crystal & case & functional & remark & total reaction energy per atom removed [eV] \\
\hline
β-ZrF4 (-111) facet & reaction Zr* + 4 F* + 4 Zn(C2H5)2(g) → Zr vacancy + Zr(C2H5)4(g) + 4 ZnF(C2H5)(g) at a top Zr atom (originally bonded to 6 F), A = 1.80 nm² per surface cell & rev-vdW-DF2//r2SCAN+rVV10 & r2SCAN+rVV10 missed its lab check on which materials etch & 7.05 \\
ScF3(100) slab at its fivefold-coordinated site & reaction Sc* + 3 F* + 2 C2H6(g) → Sc vacancy + ScF(C2H5)2(g) + 2 HF(g) at a top Sc atom (originally bonded to 5 F), A = 1.62 nm² per surface cell & rev-vdW-DF2//r2SCAN+rVV10 & r2SCAN+rVV10 missed its lab check on which materials etch; includes a rearrangement of the surface; the vacancy's form may be peculiar to r2SCAN+rVV10 & 10.21 \\
fluorinated monoclinic ZrO2(-111) surface at a F coverage of 18.0 nm⁻² & reaction Zr* + 4 F* + Sn(acac)2(g) → Zr vacancy + ZrF3(acac)(g) + SnF(acac)(g) at a top Zr atom (originally bonded to 6 F; already out on the surface, 6.4 Å from its lattice site), on a reconstructed surface, cell area 1.33 nm² & rev-vdW-DF2//r2SCAN+rVV10 & r2SCAN+rVV10 missed its lab check on which materials etch; the surface has many rebuilt forms, and lower ones may exist; the surface is metastable, as it has a lower form & 1.63 \\
GaF3(01-12) at its sixfold site & reaction Ga* + 3 F* + 2 Ga(NMe2)3(g) → Ga vacancy + 3 GaF(NMe2)2(g) at a top Ga atom (originally bonded to 6 F), 2.01 nm² cell & rev-vdW-DF2//r2SCAN+rVV10 & r2SCAN+rVV10 missed its lab check on which materials etch & 2.92 \\
β-PbF2 (111) facet & reaction Pb* + 2 F* + 2 C2H6(g) → Pb vacancy + Pb(C2H5)2(g) + 2 HF(g) at a top Pb atom (originally bonded to 7 F), A = 1.35 nm² per surface cell & ωB97M-V//r2SCAN+rVV10 & r2SCAN+rVV10 missed its lab check on which materials etch; may include a rearrangement of the surface; the vacancy's form may be peculiar to r2SCAN+rVV10 & 5.93 \\